Computed values

| Crystal | System | Method | Remark | Result |
|---|---|---|---|---|
| MgCp2 adsorbed on bare β-Ga2O3(010) | molecularly adsorbed at 0.73 per nm² | r2SCAN+rVV10 | partly dissociated, with a bond stretched by over 18%; the surface is metastable, as it has a lower form; a bond of the surface opens | adsorption-induced deformation energy of the surface 2.38 eV; adsorbate distortion energy 4.08 eV; ΔE_int of the deformed adsorbate and slab -10.62 eV; nonlocal dispersion component of E_ads -0.57 eV |
| F2 adsorbed on an α-cristobalite SiO2(101) slab carrying 4.9 F per nm² | molecularly adsorbed at 0.61 per nm² | r2SCAN+rVV10 | - | adsorption-induced deformation energy of the surface 0.00 eV; adsorbate distortion energy 0.00 eV; ΔE_int of the deformed adsorbate and slab -0.19 eV; nonlocal dispersion component of E_ads -0.09 eV; change in vibrational zero-point energy (ZPE) due to adsorption 0.02 eV; largest harmonic wavenumber of the adsorbed species 1028 cm-1 |